DFT results

PET-OMat-S (machine-learned potential) predicts that Co2Ni5Pt [I4/mmm] has a shear modulus (Hill average) of 97.30 GPa, a Young's modulus (Hill average) of 249.3 GPa, a highest zone-centre vibration of the computed cell of 284.6 cm⁻¹, an energy of mixing from Ni3Co and Pt3Co in the Pm-3m structure of -10.99 meV/atom, a Poisson's ratio (Hill average) of 0.281 and a longitudinal speed of sound in a polycrystal of 5.409 km/s.
rVV10 predicts that GeSi7VW3 [P4mm] has a theoretical band gap of 0.00 eV.
DFT-HSE06 predicts that SnNBr [P4/nmm] has a theoretical band gap of 0.00 eV.
DFT-PBEsol predicts that B2Ti2W [P4/mbm] has an elastic constant C33 of 416.8 GPa, an elastic constant C44 of 187.0 GPa, a Poisson's ratio (Hill average) of 0.209, a longitudinal speed of sound in a polycrystal of 7.357 km/s, a transverse speed of sound in a polycrystal of 4.464 km/s and an elastic Debye temperature of 655.2 K.